{"formula": "Ga2O3 in the amorphous phase", "case": "O atom (bonded to 4 Ga; 3.78 Å from the defect) at an O vacancy holding one H (charge -1; as H on metal; the missing O was bonded to 3 Ga; nearest metals Ga at 1.9 Å, Ga at 2.0 Å, Ga at 2.2 Å, Ga at 3.0 Å and Ga at 3.2 Å)", "xc": "LAK on r2SCAN geometries", "remark": "such values missed their lab check; a learned potential made the glass; metals trap two of the electrons", "¹⁷O QCC (C_Q) [MHz]": -2.71}
{"formula": "amorphous Ga-Zn oxide (Ga:Zn = 5:1)", "case": "O atom (bonded to 3 Ga; 2.39 Å from the defect) at an O vacancy holding two H (charge 0; as two H on metals; the missing O was bonded to 3 Ga; nearest metals Ga at 1.7 Å, Ga at 1.9 Å, Ga at 2.1 Å, Zn at 2.9 Å and Ga at 3.0 Å)", "xc": "HSE06 on r2SCAN geometries", "remark": "such values missed their lab check; a learned potential made the glass", "¹⁷O QCC (C_Q) [MHz]": 4.77}
{"formula": "amorphous indium gallium zinc oxide with an atomic ratio of In:Ga:Zn = 4:1:1", "case": "O atom (bonded to 2 In and 1 Ga; 2.63 Å from the defect) at an O vacancy holding two H (charge 0; as two H on metals; the missing O was bonded to 3 In and 1 Zn; nearest metals In at 2.2 Å, Zn at 2.2 Å, In at 2.3 Å, In at 2.5 Å and Ga at 3.2 Å)", "xc": "HSE06 on r2SCAN geometries", "remark": "such values missed their lab check; a learned potential made the glass", "¹⁷O QCC (C_Q) [MHz]": 3.22}
{"formula": "a-In-Zn-O (cation ratio In:Zn = 1:1)", "case": "O atom (bonded to 3 In and 1 Zn; 2.45 Å from the defect) at interstitial H (charge -1; as H on metal; nearest metals Zn at 1.6 Å, Zn at 1.7 Å, In at 3.3 Å, Zn at 3.5 Å and In at 3.6 Å)", "xc": "HSE06 on r2SCAN geometries", "remark": "such values missed their lab check; a learned potential made the glass; usually not the lowest form at this charge", "¹⁷O QCC (C_Q) [MHz]": 1.42}
{"formula": "amorphous In-Ga oxide (In:Ga = 1:2)", "case": "O atom (bonded to 4 Ga; 2.77 Å from the defect) at an O vacancy holding one H (charge +1; as H on metal; the missing O was bonded to 1 In and 2 Ga; nearest metals Ga at 1.8 Å, Ga at 1.9 Å, In at 2.1 Å, Ga at 3.0 Å and Ga at 3.3 Å)", "xc": "r²SCAN", "remark": "such values missed their lab check; a learned potential made the glass", "¹⁷O QCC (C_Q) [MHz]": -2.93, "electric field gradient asymmetry parameter": 0.68}
{"formula": "In2O3 in the amorphous phase", "case": "O atom (bonded to 4 In; 2.98 Å from the defect) at an O vacancy holding two H (charge 0; as two H on metals; the missing O was bonded to 3 In; nearest metals In at 2.2 Å, In at 2.3 Å, In at 2.4 Å, In at 3.2 Å and In at 3.2 Å)", "xc": "r²SCAN", "remark": "such values missed their lab check; a learned potential made the glass", "¹⁷O QCC (C_Q) [MHz]": 3.70, "electric field gradient asymmetry parameter": 0.52}
{"formula": "a-Ga-Zn-O (cation ratio Ga:Zn = 1:1)", "case": "O atom (bonded to 1 Ga and 2 Zn; 3.13 Å from the defect) at interstitial H (charge -1; as H on metal; nearest metals Ga at 1.6 Å, Zn at 2.2 Å, Ga at 2.5 Å, Zn at 2.9 Å and Zn at 3.0 Å)", "xc": "LAK on r2SCAN geometries", "remark": "such values missed their lab check; a learned potential made the glass; usually not the lowest form at this charge", "¹⁷O QCC (C_Q) [MHz]": 4.38}
{"formula": "a-In-Ga-O (cation ratio In:Ga = 2:1)", "case": "O atom (bonded to 2 In and 1 Ga; 2.89 Å from the defect) at an O vacancy holding two H (charge 0; as two H on metals; the missing O was bonded to 4 In; nearest metals In at 2.2 Å, In at 2.2 Å, In at 2.3 Å, In at 2.4 Å and Ga at 3.7 Å)", "xc": "r²SCAN", "remark": "such values missed their lab check; a learned potential made the glass", "¹⁷O QCC (C_Q) [MHz]": 5.08, "electric field gradient asymmetry parameter": 0.28}
{"formula": "amorphous indium gallium zinc oxide with an atomic ratio of In:Ga:Zn = 1:2:1", "case": "O atom (bonded to 2 In, 1 Ga and 1 Zn at 1.92 to 2.18 Å), defect-free, quenched sample 7", "xc": "r2SCAN with semicore states", "remark": "such values missed their lab check; a learned potential made the glass; the sign means little, as η is near 1", "¹⁷O QCC (C_Q) [MHz]": -1.66}
{"formula": "a-In-Zn-O (cation ratio In:Zn = 2:1)", "case": "O atom (neighbours In at 2.10 Å (which has 5 O), In at 2.11 Å (5 O), In at 2.14 Å (5 O); 2.44 Å from the defect) at an O vacancy holding two H (charge 0; as two H on metals; the missing O was bonded to 4 In; nearest metals In at 2.1 Å, In at 2.3 Å, In at 2.4 Å, In at 2.8 Å and Zn at 3.7 Å)", "xc": "r²SCAN", "remark": "such values missed their lab check; a learned potential made the glass", "¹⁷O QCC (C_Q) [MHz]": 4.80, "electric field gradient asymmetry parameter": 0.55}
{"formula": "a-Ga-Zn-O (cation ratio Ga:Zn = 1:5)", "case": "O atom (bonded to 1 Ga and 3 Zn; 3.71 Å from the defect) at an O vacancy with one H 2.3 Å away (charge -1; as H on metal; the missing O was bonded to 1 Ga and 3 Zn; the metals nearest to the vacant site are Zn at 1.3 Å, Ga at 1.5 Å, Zn at 2.0 Å, Zn at 2.4 Å and Zn at 3.5 Å)", "xc": "HSE06 on r2SCAN geometries", "remark": "such values missed their lab check; a learned potential made the glass; metals trap two of the electrons, and in HSE06 such forms are almost never as stable as charge +1; the sign means little, as η is near 1", "¹⁷O QCC (C_Q) [MHz]": -2.18}
{"formula": "a-In-Zn-O (cation ratio In:Zn = 5:1)", "case": "O atom (bonded to 4 In; to 3 In without the defect; 3.42 Å from the defect) at interstitial H (charge -1; as a hydroxyl; nearest metals Zn at 2.4 Å, In at 2.6 Å, In at 2.6 Å, In at 2.7 Å and In at 2.9 Å)", "xc": "r²SCAN", "remark": "such values missed their lab check; a learned potential made the glass; metals trap two of the electrons, and in HSE06 such forms are almost never as stable as charge +1; includes a lasting rearrangement of the glass; the sign means little, as η is near 1", "¹⁷O QCC (C_Q) [MHz]": -2.54, "electric field gradient asymmetry parameter": 1}